{"compound": "rhombohedral Lu2Al2GaN5", "space_group": "R-3m, rhombohedral", "method": "PBEsol", "Debye characteristic temperature from elastic data [K]": 549.2}
{"compound": "trigonal Ru3Rh2Ag", "space_group": "P3m1, trigonal", "method": "r2SCAN+rVV10", "electronic density of states near the Fermi level (within about 0.2 eV) [states/eV per atom]": 1.039}
{"compound": "La2PdTe", "space_group": "R-3m", "method": "PBEsol", "lowest Γ-point phonon frequency excluding acoustic modes (imaginary reported as negative) [cm-1]": 69.34}
{"compound": "rhombohedral KN3", "space_group": "R-3m, rhombohedral", "method": "PBEsol", "harmonic average of the effective mass of holes over crystal directions [m0]": 2.207, "Hill shear modulus [GPa]": 4.75, "Hill-averaged Young's modulus [GPa]": 13.10, "C11 [GPa]": 22.13, "C12 [GPa]": 10.32}